First-principles data

an O vacancy in amorphous In-Ga oxide (In:Ga = 2:1), mean over sites / DD-PBE0 + transition-state theory with r²SCAN prefactors (remark: a learned potential made the glass; not checked against measurements) / log₁₀ Γv (Γv in s⁻¹), minimum-barrier vacancy hop, charge +2, T = 100 °C 5.5 / log₁₀ Γv (Γv in s⁻¹), minimum-barrier vacancy hop, charge +2, T = 250 °C 7.6 / log₁₀ Γv (Γv in s⁻¹), minimum-barrier vacancy hop, charge +2, T = 400 °C 8.7
amorphous gallium zinc oxide (Ga:Zn = 1:1 in atomic ratio) with interstitial hydrogen, mean across sites / HSE06 + transition-state theory with r²SCAN prefactors (remark: a learned potential made the glass; not checked against measurements; in r2SCAN it would probably ionise first at some sites; a larger cell would probably lower r2SCAN's barrier at some sites) / log10 rate constant (s⁻¹) at 100 °C for transfer of H from metal to oxygen forming OH, lowest-barrier path, charge state -1 -4.2 / log10 rate constant (s⁻¹) at 250 °C for transfer of H from metal to oxygen forming OH, lowest-barrier path, charge state -1 0.9 / log10 rate constant (s⁻¹) at 400 °C for transfer of H from metal to oxygen forming OH, lowest-barrier path, charge state -1 3.7
(2H)_O in low-density a-InGaZnO4 (density 5.53 g/cm³), mean across sites / r²SCAN + transition-state theory (remark: a learned potential made the glass; not checked against measurements) / log10 of the jump rate in Hz at 100 °C, lowest-barrier H hop between metal neighbours, charge state 0 1.1 / log10 of the jump rate in Hz at 250 °C, lowest-barrier H hop between metal neighbours, charge state 0 4.5 / log10 of the jump rate in Hz at 400 °C, lowest-barrier H hop between metal neighbours, charge state 0 6.4
O vacancy holding two H in amorphous In-Ga oxide (In:Ga = 1:5), mean across sites / r²SCAN + transition-state theory (remark: a learned potential made the glass; not checked against measurements) / log10 of the rate per second for two H on metal sites converting to one H on metal and a hydroxyl, lowest-barrier path, charge 0, at 100 °C -1.0 / log10 of the rate per second for two H on metal sites converting to one H on metal and a hydroxyl, lowest-barrier path, charge 0, at 250 °C 3.0 / log10 of the rate per second for two H on metal sites converting to one H on metal and a hydroxyl, lowest-barrier path, charge 0, at 400 °C 5.2
single hydrogen atom at an oxygen vacancy site in amorphous In-Ga-Zn oxide, cation ratio In:Ga:Zn = 5:1:3, mean across sites / HSE06 (relaxed in HSE06) + transition-state theory with r²SCAN prefactors (remark: a learned potential made the glass; not checked against measurements; in r2SCAN it would probably ionise first at some sites) / log10 of the jump rate in Hz at 100 °C, lowest-barrier H hop between metal neighbours, charge state +1 -11.0 / log10 of the jump rate in Hz at 250 °C, lowest-barrier H hop between metal neighbours, charge state +1 -4.0 / log10 of the jump rate in Hz at 400 °C, lowest-barrier H hop between metal neighbours, charge state +1 -0.1
interstitial H in amorphous In-Zn oxide (In:Zn = 1:3), mean over sites / HSE06 + transition-state theory with r²SCAN prefactors (remark: a learned potential made the glass; not checked against measurements; only 7 of 28 sites gave a value; in r2SCAN it would probably ionise first at some sites; a larger cell would probably lower r2SCAN's barrier at most sites) / log10 rate constant (s⁻¹) at 100 °C for transfer of H from metal to oxygen forming OH, lowest-barrier path, charge state -1 0.3 / log10 rate constant (s⁻¹) at 250 °C for transfer of H from metal to oxygen forming OH, lowest-barrier path, charge state -1 4.0 / log10 rate constant (s⁻¹) at 400 °C for transfer of H from metal to oxygen forming OH, lowest-barrier path, charge state -1 6.1
two H sitting in one O vacancy of amorphous In-Ga-Zn oxide having In:Ga:Zn = 1:4:1, mean across sites / HISS + transition-state theory with r²SCAN prefactors (remark: a learned potential made the glass; not checked against measurements) / log10 hop frequency per second over the lowest barrier taking two H bonded to metals to H2, charge 0, 100 °C -9.1 / log10 hop frequency per second over the lowest barrier taking two H bonded to metals to H2, charge 0, 250 °C -2.7 / log10 hop frequency per second over the lowest barrier taking two H bonded to metals to H2, charge 0, 400 °C 0.9
single hydrogen atom at an oxygen vacancy site in amorphous In-Ga-Zn oxide, cation ratio In:Ga:Zn = 5:1:6, mean across sites / DD-PBE0 + transition-state theory with r²SCAN prefactors (remark: a learned potential made the glass; not checked against measurements; in r2SCAN it would probably ionise first at some sites) / log10 of the jump rate in Hz at 100 °C, lowest-barrier H hop between metal neighbours, charge state +1 -5.6 / log10 of the jump rate in Hz at 250 °C, lowest-barrier H hop between metal neighbours, charge state +1 -0.3 / log10 of the jump rate in Hz at 400 °C, lowest-barrier H hop between metal neighbours, charge state +1 2.6
two H sitting in one O vacancy of amorphous In-Ga-Zn oxide having In:Ga:Zn = 1:1:2, mean across sites / HISS + transition-state theory with r²SCAN prefactors (remark: a learned potential made the glass; not checked against measurements; in r2SCAN it would probably ionise first at some sites) / log10 of the jump rate in Hz at 100 °C, lowest-barrier H hop between metal neighbours, charge state 0 -0.3 / log10 of the jump rate in Hz at 250 °C, lowest-barrier H hop between metal neighbours, charge state 0 3.6 / log10 of the jump rate in Hz at 400 °C, lowest-barrier H hop between metal neighbours, charge state 0 5.8
O vacancy holding two H in amorphous In-Zn oxide (In:Zn = 2:1), mean across sites / r²SCAN + transition-state theory (remark: a learned potential made the glass; not checked against measurements; in r2SCAN it would probably ionise first at some sites) / log10 of the jump rate in Hz at 100 °C, lowest-barrier H hop between metal neighbours, charge state 0 1.9 / log10 of the jump rate in Hz at 250 °C, lowest-barrier H hop between metal neighbours, charge state 0 5.1 / log10 of the jump rate in Hz at 400 °C, lowest-barrier H hop between metal neighbours, charge state 0 6.9
interstitial H in amorphous In-Ga-Zn oxide (In:Ga:Zn = 1:1:4), mean over sites / DD-PBE0 + transition-state theory with r²SCAN prefactors (remark: a learned potential made the glass; not checked against measurements; in r2SCAN it would probably ionise first at some sites) / log10 of the jump rate in Hz at 100 °C, lowest-barrier H hop between metal neighbours, charge state -1 3.3 / log10 of the jump rate in Hz at 250 °C, lowest-barrier H hop between metal neighbours, charge state -1 6.1 / log10 of the jump rate in Hz at 400 °C, lowest-barrier H hop between metal neighbours, charge state -1 7.6
an interstitial H2 molecule in amorphous In-Ga-Zn oxide (In:Ga:Zn = 3:1:2), mean over sites beside voids / r²SCAN + transition-state theory (remark: a learned potential made the glass; not checked against measurements) / log10 k for the minimum-barrier hop of H2 to a new site (k in s⁻¹), q = 0, at 100 °C -1.3 / log10 k for the minimum-barrier hop of H2 to a new site (k in s⁻¹), q = 0, at 250 °C 2.5 / log10 k for the minimum-barrier hop of H2 to a new site (k in s⁻¹), q = 0, at 400 °C 4.6
an interstitial H2 molecule in amorphous In-Ga-Zn oxide (In:Ga:Zn = 1:2:1), mean over sites beside voids / r²SCAN + transition-state theory (remark: a learned potential made the glass; not checked against measurements) / common logarithm of the H2 → M–H + hydroxyl hop rate per second over the lowest barrier, q = 0, 100 °C 5.3 / common logarithm of the H2 → M–H + hydroxyl hop rate per second over the lowest barrier, q = 0, 250 °C 7.1 / common logarithm of the H2 → M–H + hydroxyl hop rate per second over the lowest barrier, q = 0, 400 °C 8.1
H_i defect in amorphous In-Ga-Zn oxide, cation ratio In:Ga:Zn = 4:1:1, mean across sites / HSE06 (relaxed in HSE06) + transition-state theory with r²SCAN prefactors (remark: a learned potential made the glass; not checked against measurements; in r2SCAN it would probably ionise first at some sites) / log10 of the jump rate in Hz at 100 °C, lowest-barrier H hop between metal neighbours, charge state -1 1.5 / log10 of the jump rate in Hz at 250 °C, lowest-barrier H hop between metal neighbours, charge state -1 4.8 / log10 of the jump rate in Hz at 400 °C, lowest-barrier H hop between metal neighbours, charge state -1 6.7
an O vacancy holding two H in amorphous In-Ga-Zn oxide (In:Ga:Zn = 1:3:6), mean over sites / HSE06 + transition-state theory with r²SCAN prefactors (remark: a learned potential made the glass; not checked against measurements; a larger cell would probably lower r2SCAN's barrier at some sites) / log10 hop frequency per second over the lowest barrier taking two H bonded to metals to H2, charge 0, 100 °C -4.0 / log10 hop frequency per second over the lowest barrier taking two H bonded to metals to H2, charge 0, 250 °C 1.0 / log10 hop frequency per second over the lowest barrier taking two H bonded to metals to H2, charge 0, 400 °C 3.7
molecular H2 trapped interstitially in an amorphous In/Ga/Zn oxide, In:Ga:Zn = 10:1:1, average over sites adjacent to voids / r²SCAN + transition-state theory (remark: a learned potential made the glass; not checked against measurements) / log10 k for the minimum-barrier hop of H2 to a new site (k in s⁻¹), q = 0, at 100 °C -2.7 / log10 k for the minimum-barrier hop of H2 to a new site (k in s⁻¹), q = 0, at 250 °C 1.6 / log10 k for the minimum-barrier hop of H2 to a new site (k in s⁻¹), q = 0, at 400 °C 4.0
two H sitting in one O vacancy of amorphous In-Ga-Zn oxide having In:Ga:Zn = 4:2:3, mean across sites / DD-PBE0 + transition-state theory with r²SCAN prefactors (remark: a learned potential made the glass; not checked against measurements; in r2SCAN it would probably ionise first at some sites; a larger cell would probably lower r2SCAN's barrier at most sites) / log10 hop frequency per second over the lowest barrier taking two H bonded to metals to H2, charge 0, 100 °C -5.9 / log10 hop frequency per second over the lowest barrier taking two H bonded to metals to H2, charge 0, 250 °C -0.4 / log10 hop frequency per second over the lowest barrier taking two H bonded to metals to H2, charge 0, 400 °C 2.8
two H sitting in one O vacancy of amorphous In-Ga-Zn oxide having In:Ga:Zn = 3:1:1, mean across sites / DD-PBE0 + transition-state theory with r²SCAN prefactors (remark: a learned potential made the glass; not checked against measurements) / log10 of the rate per second for two H on metal sites converting to one H on metal and a hydroxyl, lowest-barrier path, charge 0, at 100 °C -3.5 / log10 of the rate per second for two H on metal sites converting to one H on metal and a hydroxyl, lowest-barrier path, charge 0, at 250 °C 1.3 / log10 of the rate per second for two H on metal sites converting to one H on metal and a hydroxyl, lowest-barrier path, charge 0, at 400 °C 4.1
molecular H2 trapped interstitially in an amorphous In/Ga/Zn oxide, In:Ga:Zn = 2:3:1, average over sites adjacent to voids / HSE06 + transition-state theory with r²SCAN prefactors (remark: a learned potential made the glass; not checked against measurements) / common logarithm of the H2 → M–H + hydroxyl hop rate per second over the lowest barrier, q = 0, 100 °C 4.3 / common logarithm of the H2 → M–H + hydroxyl hop rate per second over the lowest barrier, q = 0, 250 °C 6.4 / common logarithm of the H2 → M–H + hydroxyl hop rate per second over the lowest barrier, q = 0, 400 °C 7.6
interstitially incorporated H2 molecule in amorphous gallium-zinc oxide (Ga:Zn molar ratio of 1:2), average over sites adjacent to voids / r²SCAN + transition-state theory (remark: a learned potential made the glass; not checked against measurements) / log10 k for the minimum-barrier hop of H2 to a new site (k in s⁻¹), q = 0, at 100 °C 0.1 / log10 k for the minimum-barrier hop of H2 to a new site (k in s⁻¹), q = 0, at 250 °C 3.5 / log10 k for the minimum-barrier hop of H2 to a new site (k in s⁻¹), q = 0, at 400 °C 5.4
O vacancy holding two H in amorphous In-Zn oxide (In:Zn = 1:2), mean across sites / DD-PBE0 + transition-state theory with r²SCAN prefactors (remark: a learned potential made the glass; not checked against measurements; a larger cell would probably lower r2SCAN's barrier at some sites) / log10 hop frequency per second over the lowest barrier taking two H bonded to metals to H2, charge 0, 100 °C -2.4 / log10 hop frequency per second over the lowest barrier taking two H bonded to metals to H2, charge 0, 250 °C 2.0 / log10 hop frequency per second over the lowest barrier taking two H bonded to metals to H2, charge 0, 400 °C 4.6
oxygen vacancy in amorphous Ga2O3, mean across sites / HSE06 (relaxed in HSE06) + transition-state theory with r²SCAN prefactors (remark: a learned potential made the glass; not checked against measurements; in r2SCAN it would probably ionise first at most sites; a larger cell would probably lower r2SCAN's barrier at most sites) / log₁₀ Γv (Γv in s⁻¹), minimum-barrier vacancy hop, charge 0, T = 100 °C -11.7 / log₁₀ Γv (Γv in s⁻¹), minimum-barrier vacancy hop, charge 0, T = 250 °C -4.4 / log₁₀ Γv (Γv in s⁻¹), minimum-barrier vacancy hop, charge 0, T = 400 °C -0.4
an O vacancy holding one H in amorphous In-Ga-Zn oxide (In:Ga:Zn = 2:1:3), mean over sites / HISS + transition-state theory with r²SCAN prefactors (remark: a learned potential made the glass; not checked against measurements; in r2SCAN it would probably ionise first at some sites) / log10 rate constant (s⁻¹) at 100 °C for transfer of H from metal to oxygen forming OH, lowest-barrier path, charge state +1 -6.5 / log10 rate constant (s⁻¹) at 250 °C for transfer of H from metal to oxygen forming OH, lowest-barrier path, charge state +1 -0.9 / log10 rate constant (s⁻¹) at 400 °C for transfer of H from metal to oxygen forming OH, lowest-barrier path, charge state +1 2.2
(H2)_i in a-In2O3, average over sites adjacent to voids / DD-PBE0 + transition-state theory with r²SCAN prefactors (remark: a learned potential made the glass; not checked against measurements) / log10 k for the minimum-barrier hop of H2 to a new site (k in s⁻¹), q = 0, at 100 °C 1.6 / log10 k for the minimum-barrier hop of H2 to a new site (k in s⁻¹), q = 0, at 250 °C 4.8 / log10 k for the minimum-barrier hop of H2 to a new site (k in s⁻¹), q = 0, at 400 °C 6.5
two H sitting in one O vacancy of amorphous In-Ga-Zn oxide having In:Ga:Zn = 2:1:1, mean across sites / HISS + transition-state theory with r²SCAN prefactors (remark: a learned potential made the glass; not checked against measurements) / log10 of the jump rate in Hz at 100 °C, lowest-barrier H hop between metal neighbours, charge state 0 5.2 / log10 of the jump rate in Hz at 250 °C, lowest-barrier H hop between metal neighbours, charge state 0 7.5 / log10 of the jump rate in Hz at 400 °C, lowest-barrier H hop between metal neighbours, charge state 0 8.8
interstitial H in amorphous In-Ga oxide (In:Ga = 1:1), mean over sites / HSE06 + transition-state theory with r²SCAN prefactors (remark: a learned potential made the glass; not checked against measurements; only 9 of 32 sites gave a value; in r2SCAN it would probably ionise first at some sites; a larger cell would probably lower r2SCAN's barrier at some sites) / log10 rate constant (s⁻¹) at 100 °C for transfer of H from metal to oxygen forming OH, lowest-barrier path, charge state -1 -1.0 / log10 rate constant (s⁻¹) at 250 °C for transfer of H from metal to oxygen forming OH, lowest-barrier path, charge state -1 3.1 / log10 rate constant (s⁻¹) at 400 °C for transfer of H from metal to oxygen forming OH, lowest-barrier path, charge state -1 5.4
O vacancy in amorphous Ga–Zn–O with a cation ratio Ga:Zn of 1:5, mean across sites / DD-PBE0 + transition-state theory with r²SCAN prefactors (remark: a learned potential made the glass; not checked against measurements) / log₁₀ Γv (Γv in s⁻¹), minimum-barrier vacancy hop, charge +2, T = 100 °C 2.1 / log₁₀ Γv (Γv in s⁻¹), minimum-barrier vacancy hop, charge +2, T = 250 °C 5.3 / log₁₀ Γv (Γv in s⁻¹), minimum-barrier vacancy hop, charge +2, T = 400 °C 7.0
O vacancy holding two H in amorphous In-Zn oxide (In:Zn = 1:1), mean across sites / HSE06 + transition-state theory with r²SCAN prefactors (remark: a learned potential made the glass; not checked against measurements) / log10 of the jump rate in Hz at 100 °C, lowest-barrier H hop between metal neighbours, charge state 0 4.7 / log10 of the jump rate in Hz at 250 °C, lowest-barrier H hop between metal neighbours, charge state 0 7.2 / log10 of the jump rate in Hz at 400 °C, lowest-barrier H hop between metal neighbours, charge state 0 8.6
an O vacancy holding one H in amorphous In-Ga-Zn oxide (In:Ga:Zn = 2:1:2), mean over sites / HSE06 + transition-state theory with r²SCAN prefactors (remark: a learned potential made the glass; not checked against measurements) / log10 of the jump rate in Hz at 100 °C, lowest-barrier H hop between metal neighbours, charge state +1 -10.2 / log10 of the jump rate in Hz at 250 °C, lowest-barrier H hop between metal neighbours, charge state +1 -3.5 / log10 of the jump rate in Hz at 400 °C, lowest-barrier H hop between metal neighbours, charge state +1 0.2
interstitial H in amorphous In-Ga oxide (In:Ga = 3:1), mean over sites / HSE06 + transition-state theory with r²SCAN prefactors (remark: a learned potential made the glass; not checked against measurements; in r2SCAN it would probably ionise first at some sites) / log10 of the jump rate in Hz at 100 °C, lowest-barrier H hop between metal neighbours, charge state -1 3.2 / log10 of the jump rate in Hz at 250 °C, lowest-barrier H hop between metal neighbours, charge state -1 6.0 / log10 of the jump rate in Hz at 400 °C, lowest-barrier H hop between metal neighbours, charge state -1 7.5
single hydrogen atom at an oxygen vacancy site in amorphous In-Sn-Zn oxide, cation ratio In:Sn:Zn = 3:1:2, mean across sites / HSE06 + transition-state theory with r²SCAN prefactors (remark: a learned potential made the glass; not checked against measurements; in r2SCAN it would probably ionise first at some sites) / log10 rate constant (s⁻¹) at 100 °C for transfer of H from metal to oxygen forming OH, lowest-barrier path, charge state +1 -1.1 / log10 rate constant (s⁻¹) at 250 °C for transfer of H from metal to oxygen forming OH, lowest-barrier path, charge state +1 3.0 / log10 rate constant (s⁻¹) at 400 °C for transfer of H from metal to oxygen forming OH, lowest-barrier path, charge state +1 5.3